Compound, Space group, Functional, Result
SrNi4Sb12, Im-3, r²SCAN, imaginary part of the dielectric constant due to interband transitions at 0.5 eV 80; imaginary part of the dielectric constant due to interband transitions at 0.75 eV 44; imaginary part of the dielectric constant due to interband transitions at 1 eV 30; imaginary part of the dielectric constant due to interband transitions at 1.25 eV 34; imaginary part of the dielectric constant due to interband transitions at 1.5 eV 31; imaginary part of the dielectric constant due to interband transitions at 2 eV 25
CaRuB4, Pbam, r²SCAN, imaginary part of the dielectric constant due to interband transitions at 3 eV 13; imaginary part of the dielectric constant due to interband transitions at 5 eV 7.5
LaAu2Ge2, P4/nmm, r²SCAN, imaginary part of the dielectric constant due to interband transitions at 0.5 eV 68; imaginary part of the dielectric constant due to interband transitions at 0.75 eV 43; imaginary part of the dielectric constant due to interband transitions at 1 eV 32; imaginary part of the dielectric constant due to interband transitions at 1.25 eV 20; imaginary part of the dielectric constant due to interband transitions at 1.5 eV 16; imaginary part of the dielectric constant due to interband transitions at 2 eV 22
Mg3Ga3Sn, Cmmm, r²SCAN, imaginary part of the dielectric constant due to interband transitions at 3 eV 17; imaginary part of the dielectric constant due to interband transitions at 5 eV 2.5
Y2CuAg, P4/mmm, r²SCAN, imaginary part of the dielectric constant due to interband transitions at 3 eV 5.7; imaginary part of the dielectric constant due to interband transitions at 5 eV 6.6
Ag5SiS4, Pmmn, r²SCAN, imaginary part of the dielectric constant due to interband transitions at 3 eV 3.7; imaginary part of the dielectric constant due to interband transitions at 5 eV 6.7
Mg2Cu3In, P6_3/mmc, r²SCAN, imaginary part of the dielectric constant due to interband transitions at 0.5 eV 87; imaginary part of the dielectric constant due to interband transitions at 0.75 eV 55; imaginary part of the dielectric constant due to interband transitions at 1 eV 35; imaginary part of the dielectric constant due to interband transitions at 1.25 eV 38; imaginary part of the dielectric constant due to interband transitions at 1.5 eV 34; imaginary part of the dielectric constant due to interband transitions at 2 eV 27
PdIn2, Fm-3m, r²SCAN, imaginary part of the dielectric constant due to interband transitions at 0.5 eV 32; imaginary part of the dielectric constant due to interband transitions at 0.75 eV 25; imaginary part of the dielectric constant due to interband transitions at 1 eV 21; imaginary part of the dielectric constant due to interband transitions at 1.25 eV 10; imaginary part of the dielectric constant due to interband transitions at 1.5 eV 7.5; imaginary part of the dielectric constant due to interband transitions at 2 eV 7.5
Y2Ni4CuGe3, P-4m2, r²SCAN, imaginary part of the dielectric constant due to interband transitions at 3 eV 8.1; imaginary part of the dielectric constant due to interband transitions at 5 eV 7.3
VRh6Ge, P4/mmm, r²SCAN, imaginary part of the dielectric constant due to interband transitions at 3 eV 20; imaginary part of the dielectric constant due to interband transitions at 5 eV 6.8
LaHfPd2, P4/mmm, r²SCAN, imaginary part of the dielectric constant due to interband transitions at 3 eV 9.9; imaginary part of the dielectric constant due to interband transitions at 5 eV 12
MgCu5Zn2, Immm, r²SCAN, imaginary part of the dielectric constant due to interband transitions at 0.5 eV 74; imaginary part of the dielectric constant due to interband transitions at 0.75 eV 34; imaginary part of the dielectric constant due to interband transitions at 1 eV 18; imaginary part of the dielectric constant due to interband transitions at 1.25 eV 15; imaginary part of the dielectric constant due to interband transitions at 1.5 eV 13; imaginary part of the dielectric constant due to interband transitions at 2 eV 11
MgIn5, Cmmm, r²SCAN, imaginary part of the dielectric constant due to interband transitions at 3 eV 3.8; imaginary part of the dielectric constant due to interband transitions at 5 eV 0.83
La4RhTe2Se, P2/m, r2SCAN+rVV10, imaginary part of the dielectric constant due to interband transitions at 0.5 eV 35; imaginary part of the dielectric constant due to interband transitions at 0.75 eV 17; imaginary part of the dielectric constant due to interband transitions at 1 eV 8.4; imaginary part of the dielectric constant due to interband transitions at 1.25 eV 5.6; imaginary part of the dielectric constant due to interband transitions at 1.5 eV 6.1; imaginary part of the dielectric constant due to interband transitions at 2 eV 6.3
Ba2IrPdZn6, Fm-3m, r²SCAN, imaginary part of the dielectric constant due to interband transitions at 3 eV 16; imaginary part of the dielectric constant due to interband transitions at 5 eV 6.7
AgZn3Al, Cm, r²SCAN, imaginary part of the dielectric constant due to interband transitions at 0.5 eV 144; imaginary part of the dielectric constant due to interband transitions at 0.75 eV 98; imaginary part of the dielectric constant due to interband transitions at 1 eV 71; imaginary part of the dielectric constant due to interband transitions at 1.25 eV 46; imaginary part of the dielectric constant due to interband transitions at 1.5 eV 31; imaginary part of the dielectric constant due to interband transitions at 2 eV 21
Sc4C2TeSe, P-6m2, r²SCAN, imaginary part of the dielectric constant due to interband transitions at 0.5 eV 5.5; imaginary part of the dielectric constant due to interband transitions at 0.75 eV 6.9; imaginary part of the dielectric constant due to interband transitions at 1 eV 11; imaginary part of the dielectric constant due to interband transitions at 1.25 eV 6.2; imaginary part of the dielectric constant due to interband transitions at 1.5 eV 4.2; imaginary part of the dielectric constant due to interband transitions at 2 eV 8.7
RhPt2Cu, R-3m, r²SCAN, imaginary part of the dielectric constant due to interband transitions at 0.5 eV 178; imaginary part of the dielectric constant due to interband transitions at 0.75 eV 112; imaginary part of the dielectric constant due to interband transitions at 1 eV 61; imaginary part of the dielectric constant due to interband transitions at 1.25 eV 36; imaginary part of the dielectric constant due to interband transitions at 1.5 eV 27; imaginary part of the dielectric constant due to interband transitions at 2 eV 21
Ta3SiN4, Pm-3m, r²SCAN, imaginary part of the dielectric constant due to interband transitions at 3 eV 11; imaginary part of the dielectric constant due to interband transitions at 5 eV 4.5
Ba8RhPdPt2, Cmmm, r²SCAN, imaginary part of the dielectric constant due to interband transitions at 3 eV 6.5; imaginary part of the dielectric constant due to interband transitions at 5 eV 3.2
SrSnGe, P6_3/mmc, r²SCAN, imaginary part of the dielectric constant due to interband transitions at 0.5 eV 6.6; imaginary part of the dielectric constant due to interband transitions at 0.75 eV 7.9; imaginary part of the dielectric constant due to interband transitions at 1 eV 9.5; imaginary part of the dielectric constant due to interband transitions at 1.25 eV 9.5; imaginary part of the dielectric constant due to interband transitions at 1.5 eV 12; imaginary part of the dielectric constant due to interband transitions at 2 eV 19
CaYPd2Al4, Amm2, r²SCAN, imaginary part of the dielectric constant due to interband transitions at 0.5 eV 64; imaginary part of the dielectric constant due to interband transitions at 0.75 eV 44; imaginary part of the dielectric constant due to interband transitions at 1 eV 26; imaginary part of the dielectric constant due to interband transitions at 1.25 eV 16; imaginary part of the dielectric constant due to interband transitions at 1.5 eV 20; imaginary part of the dielectric constant due to interband transitions at 2 eV 17
Sr3Zn4Ge4, Immm, r²SCAN, imaginary part of the dielectric constant due to interband transitions at 3 eV 15; imaginary part of the dielectric constant due to interband transitions at 5 eV 6.8
Au5InTe, P4/mmm, r²SCAN, imaginary part of the dielectric constant due to interband transitions at 3 eV 7.8; imaginary part of the dielectric constant due to interband transitions at 5 eV 5.6